First-principles data

formula; system; theory; electron work function [eV]
WReSe4; 2D slab, with the lattice vectors of WReS4; r²SCAN; 4.2